Calculated properties

Compound & Space group & Theory & Result \\
\hline
Y2Pd4Al5 & Fmmm & r²SCAN & average net Bader charge per Y atom 1.74 e; average net Bader charge per Pd atom -2.31 e; average net Bader charge per Al atom 1.15 e \\
HfGa2 & I41/amd & r²SCAN & average net Bader charge per Hf atom 1.25 e; average net Bader charge per Ga atom -0.63 e \\
Pt3Ti & Pmmn & r²SCAN & average net Bader charge per Ti atom 1.68 e; average net Bader charge per Pt atom -0.56 e \\
ZrFe3Si2 & C2/m & r²SCAN & average net Bader charge per Zr atom 1.62 e; average net Bader charge per Fe atom -0.15 e; average net Bader charge per Si atom -0.58 e \\
VO(H2PO2)2·H2O & C2/c & r2SCAN+U+rVV10 & average net Bader charge per V atom 2.17 e; average net Bader charge per H atom -0.15 e; average net Bader charge per P atom 3.42 e; average net Bader charge per O atom -1.35 e \\
Pd4Ba3Sb4 & Pmmm & r2SCAN+rVV10 & average net Bader charge per Ba atom 1.31 e; average net Bader charge per Pd atom -0.60 e; average net Bader charge per Sb atom -0.38 e \\
In2Au2Pd3 & C2/m & r²SCAN & average net Bader charge per Pd atom -0.24 e; average net Bader charge per Au atom -0.45 e; average net Bader charge per In atom 0.81 e \\
Rb8O5 & C2/m & r2SCAN+rVV10 & average net Bader charge per Rb atom 0.78 e; average net Bader charge per O atom -1.24 e \\
V6YGe6 & Immm & r²SCAN & average net Bader charge per Y atom 1.60 e; average net Bader charge per V atom 0.67 e; average net Bader charge per Ge atom -0.93 e \\
RuMg2La2 & I4/mmm & r²SCAN & average net Bader charge per La atom 1.02 e; average net Bader charge per Mg atom -0.23 e; average net Bader charge per Ru atom -1.57 e \\
Mo2Sc & Fd-3m & r²SCAN & average net Bader charge per Sc atom 1.51 e; average net Bader charge per Mo atom -0.75 e \\
Fe2Ba2NaN3 & C2/c & r²SCAN & average net Bader charge per Na atom 0.77 e; average net Bader charge per Ba atom 1.32 e; average net Bader charge per Fe atom 0.69 e; average net Bader charge per N atom -1.59 e \\
AgCa2SbO6 & P21/m & r²SCAN & average net Bader charge per Ag atom 1.16 e; average net Bader charge per Ca atom 1.61 e; average net Bader charge per Sb atom 3.03 e; average net Bader charge per O atom -1.24 e \\
OsSm2LiO6 & P21/c & r²SCAN & average net Bader charge per Li atom 0.90 e; average net Bader charge per Sm atom 2.21 e; average net Bader charge per Os atom 2.25 e; average net Bader charge per O atom -1.26 e \\
GaCo2Ho6 & Immm & r²SCAN & average net Bader charge per Ho atom 0.94 e; average net Bader charge per Co atom -1.76 e; average net Bader charge per Ga atom -2.12 e \\
Zr2TaB6 & P6/mmm & r²SCAN & average net Bader charge per Zr atom 1.64 e; average net Bader charge per Ta atom 1.48 e; average net Bader charge per B atom -0.79 e \\
C8H9NS & P21/c & r2SCAN+rVV10 & average net Bader charge per C atom 0.00 e; average net Bader charge per H atom 0.14 e; average net Bader charge per N atom -1.28 e; average net Bader charge per S atom -0.02 e \\
AlCr6Ge & Pm-3 & r²SCAN & average net Bader charge per Cr atom 0.08 e; average net Bader charge per Al atom 0.56 e; average net Bader charge per Ge atom -1.03 e \\
Rh3Y5 & P4/ncc & r²SCAN & average net Bader charge per Y atom 1.46 e; average net Bader charge per Rh atom -2.43 e \\
Y2CaO2 & I4/mmm & r2SCAN+rVV10 & average net Bader charge per Ca atom 0.88 e; average net Bader charge per Y atom 1.05 e; average net Bader charge per O atom -1.49 e \\
Zn3IrLa4 & P4/mmm & r²SCAN & average net Bader charge per La atom 1.23 e; average net Bader charge per Ir atom -1.75 e; average net Bader charge per Zn atom -1.06 e \\
CoNi2Rb2S4 & Fmmm & r²SCAN & average net Bader charge per Rb atom 0.82 e; average net Bader charge per Ni atom 0.47 e; average net Bader charge per Co atom 0.61 e; average net Bader charge per S atom -0.80 e \\
Ca3Si2N2 & P21/m & r²SCAN & average net Bader charge per Ca atom 1.44 e; average net Bader charge per Si atom 0.03 e; average net Bader charge per N atom -2.18 e \\
GaZn2Rh5Y2 & P4/mbm & r²SCAN & average net Bader charge per Y atom 1.72 e; average net Bader charge per Rh atom -0.80 e; average net Bader charge per Zn atom 0.07 e; average net Bader charge per Ga atom 0.41 e \\
MnNi3Se6 & R3 & r²SCAN & average net Bader charge per Ni atom 0.55 e; average net Bader charge per Mn atom 1.12 e; average net Bader charge per Se atom -0.46 e \\
EuCO2Cl & C2/m & r²SCAN & average net Bader charge per Eu atom 1.74 e; average net Bader charge per C atom 1.66 e; average net Bader charge per O atom -1.30 e; average net Bader charge per Cl atom -0.80 e \\
C13H4BF10NO2S & P-1 & r2SCAN+rVV10 & average net Bader charge per C atom 0.39 e; average net Bader charge per H atom 0.21 e; average net Bader charge per B atom 2.16 e; average net Bader charge per O atom -1.38 e; average net Bader charge per N atom -1.74 e; average net Bader charge per S atom 3.13 e \\
Mg3Rb4Br10 & I4/mmm & r2SCAN+rVV10 & average net Bader charge per Rb atom 0.87 e; average net Bader charge per Mg atom 1.72 e; average net Bader charge per Br atom -0.86 e \\
CrY6Ge2S14 & P1 & r²SCAN & average net Bader charge per Y atom 2.05 e; average net Bader charge per Cr atom 1.20 e; average net Bader charge per Ge atom 1.44 e; average net Bader charge per S atom -1.17 e \\
Zr3VPt12 & P4/mmm & r²SCAN & average net Bader charge per Zr atom 1.96 e; average net Bader charge per V atom 1.41 e; average net Bader charge per Pt atom -0.61 e \\
Au4Mg2Sr & I4/mmm & r²SCAN & average net Bader charge per Sr atom 1.45 e; average net Bader charge per Mg atom 1.57 e; average net Bader charge per Au atom -1.15 e \\
CuPdRhHf & Pmmm & r²SCAN & average net Bader charge per Hf atom 1.76 e; average net Bader charge per Rh atom -0.88 e; average net Bader charge per Pd atom -0.76 e; average net Bader charge per Cu atom -0.11 e \\